DFT results

formula, case, method, remark, result
(0001)-oriented wurtzite Zn0.67Mg0.33O between short-circuited nitrogen-terminated ZrN(111) electrodes, "8-cation-layer film, minority cations ordered in zigzag chains, NaCl-type ZrN electrodes strained to the film's lattice, monodomain, sharp interfaces", r2SCAN+rVV10, not checked against measurements, mean out-of-plane polar cation–anion off-centring in the bulk material 0.61 Å
zinc-blende GaP, "nitrogen dopant on a phosphorus site adjacent to a vacancy on the gallium sublattice (N_P–V_Ga), lowest-energy configuration for each charge state", DFT (r2SCAN), not checked against measurements, "relaxation volume in charge state -3 with the Fermi level at the valence band maximum -24.7 Å3; relaxation volume for q = -3, EF at the CBM -15.5 Å3; strain derivative of the defect formation energy, dE_f/dε, for biaxial tension in the (001) plane, q = -3, EF at the VBM 155 meV/%; lowest slope of formation energy vs. tensile strain among defect orientations, uniaxial stress along [110], charge -3, Fermi level at the valence band maximum 53 meV/%; max ∂E_form/∂ε for [110] uniaxial stress, tension positive, maximum taken over orientations, charge state q = -3, εF = VBM 99 meV/%"
"Hf0.5Zr0.5O2:La,Mo (12.5 and 6.25 cat%, respectively) in the monoclinic P21/c phase", "0 GPa, Hf13Zr13La4Mo2O64 quasirandom supercell, single configuration", DFT-LDA, the monoclinic phase is strongly distorted, "mean static dielectric constant at fixed strain 26.5; lowest eigenvalue of the clamped static dielectric tensor 19.6; intermediate principal component of the static permittivity tensor (clamped) 28.5; maximum principal static dielectric constant, strain-clamped 31.3"
parallel bilayer of CdI2-type ZnBr2 in AbC AbC stacking, "stacking written from the bottom layer up, anion sites capitalized", rev-vdW-DF2, not checked against measurements; sensitive to the choice of valence shells, perpendicular distance between facing atomic planes of neighbouring layers 3.248 Å
previously adsorbate-free (10-10) face of AlN loaded with 9.7 HCl per square nanometer, "removal of one surface atom as NH3(g), periodic surface cell, 0.93 nm² in area", HSE06//r2SCAN+rVV10, "not checked against measurements; a rebuilt layer, which a real surface needn't reach; an upper bound", "removal energy at the easiest site found, with any ligands taken from the surface 4.48 eV"
amorphous phase of In-Ga-Zn-O with 1:4:1 cation stoichiometry, hydroxyl's O at interstitial H (charge +1), r2SCAN with a full core hole, such values missed their lab check; a learned potential made the glass; some sites include a lasting rearrangement of the glass, "mean change in the oxygen K-edge X-ray absorption onset energy of the same atom on introducing the defect (32 sites) 1.84 eV; minimum signed shift among 32 sites of the O K-edge NEXAFS onset from that of the same atom in the defect-free cell 1.16 eV; change in onset energy of an atom's O K-edge absorption on introducing the defect, highest of 32 sites 2.42 eV; 1σ scatter of the energy shift of the O K-edge XAS onset over 32 sites 0.34 eV; shift of the O K-edge absorption onset relative to the same atom without the defect, mean over the 7 sites bonded to 2 Ga 1.62 eV; mean shift of the O K-edge absorption onset for the 6 sites coordinated by 1 Ga and 1 Zn, relative to the same atom in the defect-free structure 1.96 eV"
sinoite (Si2N2O), "cobalt dopant on a silicon site (Co_Si), charge +1, spin 3, about C1 symmetry, nucleus: Co with 1 O at 1.74 Å and 3 N at 1.80 to 1.91 Å, part of the defect and with the most spin", PBEsol on HSE06 geometries, not checked against measurements; not a gapped ground state in this method, e²Qq/h (⁵⁹Co) 60.8 MHz
"initially bare Ir(100), after adsorbing 13.6 Cl per nm²", "removal of one surface atom as IrCl(g), 1.18 nm² cell", RPBE//r2SCAN+rVV10, "not checked against measurements; a rebuilt layer, which a real surface needn't reach; an upper bound", "removal energy at the easiest site found, with any ligands taken from the surface 4.53 eV"